Simulation summary

When Pt2CoAl in I4/mmm is calculated with r2SCAN meta-GGA, the platinum 5d occupation number per atom is 9.0, the occupied Pt 5d band centre relative to EF is -4.02 eV, the cobalt 3d occupation number per atom is 7.7, the occupied Co 3d band centre relative to EF is -2.37 eV, the aluminum 3p occupation number per atom is 2.4 and the occupied Al 3p band centre relative to EF is -4.63 eV.

When Ga₂Au₂MgSc in P3̄m1 is calculated with r2SCAN meta-GGA, the scandium 3d occupation number per atom is 2.0, the occupied Sc 3d band centre relative to EF is -2.29 eV, the gold 5d occupation number per atom is 9.6, the occupied Au 5d band centre relative to EF is -5.39 eV, the gallium 4s occupation number per atom is 1.4 and the occupied Ga 4s band centre relative to EF is -6.85 eV.

We ran r2SCAN meta-GGA on GaCoZr₃ in C2/m and found that its gallium 4p occupation number per atom is 2.5 and its occupied Ga 4p band centre relative to EF is -2.35 eV.

When Mg₁₇YCa in R3m is calculated with r2SCAN meta-GGA, the yttrium 4d occupation number per atom is 2.7 and the occupied Y 4d band centre relative to EF is -1.10 eV.

We ran r2SCAN meta-GGA on GaZn₂Ir₄Zr in P4/mmm and found that its zirconium 4d occupation number per atom is 3.1, its occupied Zr 4d band centre relative to EF is -3.45 eV, its iridium 5d occupation number per atom is 8.2, its occupied Ir 5d band centre relative to EF is -2.90 eV, its zinc 3d occupation number per atom is 10 and its occupied Zn 3d band centre relative to EF is -7.24 eV.

We ran r2SCAN meta-GGA on In₄Co₂La₃ in P6̄ and found that its indium 5s occupation number per atom is 1.1, its occupied In 5s band centre relative to EF is -5.60 eV, its indium 5p occupation number per atom is 2.1 and its occupied In 5p band centre relative to EF is -2.17 eV.

When FeGeSbO₆ in P3̄1c is calculated with r2SCAN+U, the iron 3d occupation number per atom is 5.6, the Fe 3d-band center vs. VBM (occupied states) is -5.94 eV, the germanium 4s occupation number per atom is 0.6, the Ge 4s-band center vs. VBM (occupied states) is -7.64 eV, the germanium 4p occupation number per atom is 0.9 and the Ge 4p-band center vs. VBM (occupied states) is -4.52 eV.

When Pd₂Y₆C in P2₁/c is calculated with r2SCAN meta-GGA, the yttrium 4d occupation number per atom is 1.9, the occupied Y 4d band centre relative to EF is -1.70 eV, the palladium 4d occupation number per atom is 9.2, the occupied Pd 4d band centre relative to EF is -3.49 eV, the carbon 2p occupation number per atom is 3.4 and the occupied C 2p band centre relative to EF is -2.24 eV.

When Al₂Ir₂FeCrTi₂ in P4̄m2 is calculated with r2SCAN meta-GGA, the titanium 3d occupation number per atom is 2.9, the occupied Ti 3d band centre relative to EF is -2.69 eV, the chromium 3d occupation number per atom is 5.1, the occupied Cr 3d band centre relative to EF is -2.67 eV, the iron 3d occupation number per atom is 7.0 and the occupied Fe 3d band centre relative to EF is -1.65 eV.

We ran r2SCAN meta-GGA on Ir₃MnSc₂Si₄ in P4̄m2 and found that its silicon 3p occupation number per atom is 2.9 and its occupied Si 3p band centre relative to EF is -4.23 eV.

When RhCoBi₂O₆ in P2₁/c is calculated with r2SCAN+U, the bismuth 6s occupation number per atom is 1.8, the occupied Bi 6s band centre relative to EF is -9.02 eV, the bismuth 6p occupation number per atom is 1.3, the occupied Bi 6p band centre relative to EF is -4.65 eV, the cobalt 3d occupation number per atom is 7.2 and the occupied Co 3d band centre relative to EF is -3.48 eV.

When KSbO3-type Ru₃Bi₃O₁₁ is calculated with r2SCAN meta-GGA, the oxygen 2p occupation number per atom is 4.9 and the occupied O 2p band centre relative to EF is -4.28 eV.

When Zr₄CBi₂N in P3̄m1 is calculated with r2SCAN meta-GGA, the bismuth 6p occupation number per atom is 3.4, the occupied Bi 6p band centre relative to EF is -3.24 eV, the nitrogen 2p occupation number per atom is 4.0 and the occupied N 2p band centre relative to EF is -5.18 eV.

When Pt₉Mn₂Ta in P4/mmm is calculated with r2SCAN meta-GGA, the tantalum 5d occupation number per atom is 3.8, the occupied Ta 5d band centre relative to EF is -4.11 eV, the manganese 3d occupation number per atom is 5.5, the occupied Mn 3d band centre relative to EF is -2.87 eV, the platinum 5d occupation number per atom is 9.0 and the occupied Pt 5d band centre relative to EF is -3.61 eV.

When RuFeCa₂B₂ in P4̄m2 is calculated with r2SCAN+rVV10, the iron 3d occupation number per atom is 6.8, the occupied Fe 3d band centre relative to EF is -2.70 eV, the ruthenium 4d occupation number per atom is 7.3, the occupied Ru 4d band centre relative to EF is -3.41 eV, the boron 2p occupation number per atom is 2.7 and the occupied B 2p band centre relative to EF is -3.19 eV.

We ran r2SCAN+rVV10 on Bi4Te5Se in C2/m and found that its bismuth 6s occupation number per atom is 1.9, its occupied Bi 6s band centre relative to EF is -10.85 eV, its bismuth 6p occupation number per atom is 2.6, its tellurium 5s occupation number per atom is 1.9, its occupied Te 5s band centre relative to EF is -10.52 eV and its tellurium 5p occupation number per atom is 4.3.